First-principles data

Si0.5Ge0.5(100)-(2×1) with its dimer atoms each bearing one H, etch step (*Ge)2GeH2 + H(g) → (*Ge)GeH3 + *Ge• (H• breaking the Ge-Ge back bond; once the site has reacted with 1 H2), A = 1.22 nm² per surface cell / r2SCAN+rVV10 (remark: one random arrangement of the alloy) / zero-point correction to the reaction energy (from the separated reactants to the product): 0.19 eV
Si(100)-(2×1), with one H on each dimer atom, etch step H(g) → H (on its neighbour Ge), with the surface's Si-Ge parted (the first reaction of H• near the Si-Ge back bond of (*Ge)2(*GeH)SiH; Ge in place of three of the site's Si neighbours), 1.18 nm² cell / r2SCAN+rVV10 / zero-point correction to the reaction energy (from the separated reactants to the product): 0.18 eV
W(110) with 0.9×10¹⁴ Cl/cm² on its terrace, etch step *WO2 + *Cl → WO2Cl(g) (the W is an adatom, and takes Cl from the terrace), A = 1.13 nm² per surface cell / r2SCAN+rVV10 (remark: the open-shell product is less sure) / zero-point correction to the reaction energy (to the separated products): -0.04 eV
Hf2Si2O5N2 with an amorphous structure, reaction Hf-N + H2O → Hf-OH + H-N of one molecule with one Hf-N bond, at one 2.17 Å bond picked as typical, with the attacked Hf bonded to 3 N and 5 O, and the leaving N to 1 Si and 3 Hf at angles of 90°, 109° and 125° to the bond / r2SCAN+rVV10 (remark: a learned potential made the glass; other bonds change too; the attacked bond doesn't fully break) / zero-point correction to the reaction energy (from the free gas and the empty glass): 0.12 eV
CuCl(110), ligand transfer Cl* + Hacac → acac* + HCl, which hands acac to a top Cu atom (originally bonded to 3 Cl), 1.60 nm² cell / r2SCAN+rVV10 (remark: the product has a lower form; the whole slab distorted, so it may not be the real surface) / zero-point correction to the reaction energy (from the separated reactants to the separated products): -0.15 eV
amorphous Si3N4 with 4.3 NH2 and 4.3 NH per nm², etch step (*N)3Si(NH2) + H2O(g) → (*N)3Si(OH) + NH3(g) (H2O replacing NH2), at the Si that starts bonded to N at 1.72, N at 1.75, N at 1.77 and N at 1.77 Å, whose 1.72 Å bond breaks, 1.16 nm² cell / r2SCAN+rVV10 (remark: its edge-sharing tetrahedra may be unusually reactive; one patch of a glass that a learned potential made; one site of one small amorphous model; the surface is metastable, as it has a lower form) / zero-point correction to the reaction energy (from the separated reactants to the separated products): 0.03 eV
amorphous Si2N2O with NH2, OH and NH surface densities of 1.7, 3.4 and 3.4 nm⁻², respectively, etch step (*NH)(*O)SiF2 + HCl(g) → (*O)SiClF2···*NH2 (HCl adding across the Si-N back bond; once the site has reacted with 1 HF), Si site with initial bond lengths Si–F 1.58 and 1.60 Å, Si–O 1.62 Å, Si–N 1.68 Å, 1.18 nm² cell / r2SCAN+rVV10 (remark: its edge-sharing tetrahedra may be unusually reactive; one patch of a glass that a learned potential made; one site of one small amorphous model; other bonds change too; the surface is metastable, as it has a lower form) / zero-point correction to the reaction energy (from the separated reactants to the product): 0.19 eV
hydroxylated (0001) surface of α-Al2O3 with a bridging OH density of 15.3 nm⁻², reaction O-H* + (O)2AlCl* → (O)3Al* + HCl (later ligand exchange; following O-H* + AlCl3 → O-AlCl2* + HCl and then O-H* + O-AlCl2* → (O)2AlCl* + HCl; the grafted Al is bonded to two O and one OH of the surface), lateral cell area of 1.37 nm² / r2SCAN+rVV10 / zero-point correction to the reaction energy (to the separated products): -0.16 eV
amorphous SiO2 with a surface OH concentration of 4.1 per nm², reaction O-H* + O-Zr(NMe2)3* → (O)2Zr(NMe2)2* + HNMe2 (later ligand exchange; following O-H* + Zr(NMe2)4 → O-Zr(NMe2)3* + HNMe2; the grafted Zr is bonded to one O of the surface), lateral cell area of 1.45 nm² / r2SCAN+rVV10 (remark: may be largely strain; one patch of a glass that a learned potential made; other bonds change too) / zero-point correction to the reaction energy (to the separated products): 0.03 eV
AlN(0001), with three F for every four top Al atoms, etch step *AlF2 + HF(g) → *AlF2-F + H (on 1 N) (HF splitting its H-F bond), 1.00 nm² slab model / r2SCAN+rVV10 (remark: other bonds change too; the polar slab has an unscreened field; the product isn't quite the equation's) / zero-point correction to the reaction energy (from the separated reactants to the product): 0.15 eV
β-ZrF4(100) with one added ZrF4 unit, ligand transfer F* + Al(CH3)3 → CH3* + AlF(CH3)2, which hands CH3 to the added Zr atom (originally bonded to 6 F), 1.54 nm² cell / r2SCAN+rVV10 (remark: the product has a lower form) / zero-point correction to the reaction energy (from the separated reactants to the separated products): 0.00 eV
otherwise H-covered Ge(110), reaction GaCl3(g) → GaCl2* + Cl* (dissociative adsorption) at two bonded surface atoms (bare Ge and bare Ge), 1.36 nm² cell / r2SCAN+rVV10 / zero-point correction to the reaction energy (from the separated reactants to the product): 0.03 eV
bare RuO2(110), etch step HCl(g) → Cl (on 1 Ru) + H (on 1 O) (HCl splitting its H-Cl bond, starting over Ru and O), 1.18 nm² cell / r2SCAN+rVV10 (remark: r2SCAN+rVV10's magnetism here may be an artefact) / zero-point correction to the reaction energy (from the separated reactants to the product): 0.17 eV
Pt(111) with 8.4×10¹⁴ F/cm² on its terrace, etch step *PtF5 + *F → PtF6(g) (the Pt is an adatom, and takes F from the terrace), A = 1.07 nm² per surface cell / r2SCAN+rVV10 (remark: its electronic state is in doubt; the initial surface has a lower form; the open-shell product is less sure) / zero-point correction to the reaction energy (to the separated products): -0.01 eV
Mo(110) with 0.9×10¹⁴ F/cm² on its terrace, etch step *MoF2 + *F → MoF3(g) (the Mo is an adatom, and takes F from the terrace), A = 1.12 nm² per surface cell / r2SCAN+rVV10 (remark: the open-shell product is less sure) / zero-point correction to the reaction energy (to the separated products): -0.04 eV
bare rutile SnO2(110), reaction SiMe3(NMe2) → SiMe3* + NMe2* (dissociative adsorption), lateral cell area of 1.29 nm² / r2SCAN+rVV10 (remark: charge probably enters the slab's conduction band, so it's sensitive to the k-mesh and method; sensitive to the slab's thickness; the path was followed in a higher electronic state) / zero-point correction to the reaction energy (from the separated reactants to the product): -0.01 eV